Task: estimate the r2SCAN+rVV10 result for a surface As atom (bonded to H and 3 Ga; 0.4 Å below the adsorbate-free surface's top heavy atom) beside reacted HCl (split into Cl (on Ga) and H (on As)) on bare GaAs(110) (coverage 0.74 per nm²) (remark: other products may be lower).
Answer: bonded As–H distance 1.51 Å, minimum As–Ga bond length 2.45 Å and max. As-Ga bond distance 2.50 Å

Task: estimate the r2SCAN+rVV10 result for an As atom (bonded to 3 H, and to Ru of the surface) of intact adsorbed AsH3 on clean Ru(0001) (adsorbed at a surface density of 0.99 × 10¹⁴ per cm²) (remark: at best metastable, as a reacted form is lower).
Answer: bonded As–H distance 1.51 Å, adsorbate–substrate bond distance d(As–Ru) 2.42 Å and height relative to the topmost heavy atom of the surface before adsorption 2.5 Å